Mg6Sn5Bi (space group Immm) by r²SCAN → CIE 1976 lightness 86, CIELAB a* (+ red, − green) 0.00, b* -1, CIE 1976 a,b chroma 1
Mg<sub>4</sub>RhIrSn<sub>2</sub> (space group P-6m2) by r²SCAN → CIE 1976 lightness 75, CIELAB a* (+ red, − green) 3, b* 9, CIE 1976 a,b chroma 9
Ca<sub>2</sub>Rh (space group Fm-3m) by r²SCAN → CIE 1976 lightness 78, CIELAB a* (+ red, − green) -4, b* 14, CIE 1976 a,b chroma 15
Ti<sub>2</sub>MnPt (space group P4/mmm) by r²SCAN → CIE 1976 lightness 79, CIELAB a* (+ red, − green) -1, b* -2, CIE 1976 a,b chroma 2
Ti2MnIr (space group P4/mmm) by r²SCAN → CIE 1976 lightness 81, CIELAB a* (+ red, − green) -1, b* 1, CIE 1976 a,b chroma 1
ZnInGa<sub>2</sub> (space group P2<sub>1</sub>/m) by r²SCAN → CIE 1976 lightness 94, CIELAB a* (+ red, − green) -1, b* -1, CIE 1976 a,b chroma 1
Sc<sub>2</sub>InS (space group R3m) by r²SCAN → CIE 1976 lightness 77, CIELAB a* (+ red, − green) 0.00, b* 4, CIE 1976 a,b chroma 4
Y5BiTe4 (space group I4/mmm) by r2SCAN+rVV10 → CIE 1976 lightness 52, CIELAB a* (+ red, − green) 6, b* -5, CIE 1976 a,b chroma 8
BaMgRh (space group P4/nmm) by r²SCAN → CIE 1976 lightness 78, CIELAB a* (+ red, − green) 3, b* 1, CIE 1976 a,b chroma 3
Zr<sub>3</sub>InC (space group Cmcm) by r²SCAN → CIE 1976 lightness 74, CIELAB a* (+ red, − green) 1, b* 4, CIE 1976 a,b chroma 4
Ca<sub>2</sub>Au<sub>4</sub>GaAl<sub>3</sub> (space group P-4m2) by r²SCAN → CIE 1976 lightness 87, CIELAB a* (+ red, − green) -4, b* 2, CIE 1976 a,b chroma 4
Dy3Se4 (space group I-43d) by r²SCAN → CIE 1976 lightness 52, CIELAB a* (+ red, − green) 6, b* -10, CIE 1976 a,b chroma 12
HfNb<sub>2</sub>Au<sub>6</sub> (space group R-3m) by r²SCAN → CIE 1976 lightness 82, CIELAB a* (+ red, − green) -2, b* 5, CIE 1976 a,b chroma 6
TiCuIn (space group P6<sub>3</sub>/mmc) by r²SCAN → CIE 1976 lightness 75, CIELAB a* (+ red, − green) -2, b* 8, CIE 1976 a,b chroma 8
Ce<sub>2</sub>PbH<sub>2</sub> (space group I4/mmm) by r²SCAN → CIE 1976 lightness 75, CIELAB a* (+ red, − green) -2, b* -2, CIE 1976 a,b chroma 3
SrCa<sub>3</sub>Al<sub>8</sub> (space group R3m) by r²SCAN → CIE 1976 lightness 78, CIELAB a* (+ red, − green) 8, b* -7, CIE 1976 a,b chroma 10